{"compound": "Ta2Nb3Ru5", "space_group": "P2/m", "system": "hafnium substituting for tantalum, 1 in 6", "method": "r²SCAN+SOC", "mean density of states in a window of roughly ±0.4 eV centred on EF [states/eV per atom]": 0.569}
{"compound": "Sr3Pd4Sb4", "space_group": "Pmmm", "method": "HISS", "mean density of states in a window of roughly ±0.4 eV centred on EF [states/eV per atom]": 0.223}
{"compound": "Au4Ag2Li3", "space_group": "C2/m", "method": "optPBE-vdW", "mean density of states in a window of roughly ±0.4 eV centred on EF [states/eV per atom]": 0.249}
{"compound": "Sc2PtPd", "space_group": "Fm-3m", "method": "r²SCAN+SOC", "mean density of states in a window of roughly ±0.4 eV centred on EF [states/eV per atom]": 0.598}